First-principles data

Calculations on monoclinic Ti6Al3C2N in Cm with BLYP (remark: doubtful: it includes the strain energy of another functional's geometry) yield a Ti2AlN–Ti2AlC mixing energy (R3m endmembers as reference) of -7.429 meV atom⁻¹.